First-principles data

In substituting for Ag in WMoAgAl5 [P4/mmm] (1 in 4) was studied in r2SCAN (remark: doubtful: the average over energy may be far from the value at the Fermi level itself, and can even change the other way), where its density of states within about 0.4 eV of the Fermi level equals 0.253 states/eV per atom.
Within PBEsol, a neutral lead-site vacancy (V_Pb) (site 1 of 3) in Pb3GeSi3C5 [P3m1, No. 156] (relative to the pure elements, supercell of 36 atoms) (remark: doubtful: it includes the strain energy of another functional's geometry) is found to have a formation energy of 4.66 eV.
a (10-10)-oriented B4 MgO surface (14.3 Å slab) was studied in HSE06, where its calculated band gap equals 4.38 eV. As measured, bulk MgO (NaCl type, Fm-3m) has a band gap of 8.0 eV.
A neutral tungsten-site vacancy (V_W) in WMoC [P21212, No. 18] (relative to the pure elements, supercell of 24 atoms) was studied in r2SCAN, where its formation energy equals 2.10 eV.